* surface reaction N$_{2}$H$_{4}$(ads) → 2 NH$_{2}$(ads) on Ir(211) with 1.6 preadsorbed acetylacetonate ligands per nm², 1.82 nm² cell, acac: acetylacetonate: r2SCAN+rVV10//rev-vdW-DF2 (remark: the same calculation in rev-vdW-DF2 missed its lab check on clean surfaces' barriers; the layer has a lower arrangement that the search missed; the layer rearranges into a higher form than its reference, and a lower one may exist; the search may have missed a lower arrangement of the layer) reverse activation barrier from the separately adsorbed products 2.71 eV
* the reaction CH3CH2OH* → CH3CH2O* + H* on Mo(110) precovered with 8.9 Cl per nm², 1.12 nm² cell: rev-vdW-DF2 (remark: this method missed its lab check on clean surfaces' barriers; the layer rearranges into a higher form than its reference, and a lower one may exist) reverse activation barrier from the separately adsorbed products 1.35 eV
* elementary step CO* → C* + O* on a NiSi(111) slab exposing both Ni and Si and precovered with 8.6 CO/nm², periodic surface cell of 1.16 square nanometres: rev-vdW-DF2 (remark: this method missed its lab check on clean surfaces' barriers; the surface itself rearranges; the layer rearranges into a higher form than its reference, and a lower one may exist; the barrier may be far too high, as the path may not begin at the reactant's lowest pose) reverse activation barrier from the separately adsorbed products 2.70 eV
* the reaction Ru(chd)(CO)3* → Ru(cyclo[CH2CHCHCHCHCH])(CO)3* + H* on Ru(10-15) precovered with 5.9 CO per nm², 1.69 nm² cell, chd: 1,3-cyclohexadiene: optB88-vdW//rev-vdW-DF2 (remark: the same calculation in rev-vdW-DF2 missed its lab check on clean surfaces' barriers; an adsorbate's ring lies on the surface, and has nearly left its metal; an adsorbed state may be short-lived; the barrier may be far too high, as the path may not begin at the reactant's lowest pose) reverse activation barrier from the separately adsorbed products 2.57 eV
* the reaction TaI2* → TaI* + I* on Al-terminated Al3Ta(110) precovered with 9.3 C per nm², 1.4 nm² cell: r2SCAN+rVV10//rev-vdW-DF2 (remark: the same calculation in rev-vdW-DF2 missed its lab check on clean surfaces' barriers; the surface itself rearranges; the layer rearranges into a lower form than its reference; the layer has a lower arrangement that the search missed; counts from the reactant's rearranged layer; the top may be too high, as its layer is in a higher form than the reactant's; the search may have missed a lower arrangement of the layer; may include a further rebuilding of the surface) reverse activation barrier from the separately adsorbed products 1.11 eV
* the reaction SiH2I2* → SiH2I* + I* on Si-terminated NbSi2(10-12) precovered with 13.7 Si per nm², 1.53 nm² cell: optB88-vdW//rev-vdW-DF2 (remark: the same calculation in rev-vdW-DF2 missed its lab check on clean surfaces' barriers; the surface itself rearranges; the layer has a lower arrangement that the search missed) reverse activation barrier from the separately adsorbed products 1.47 eV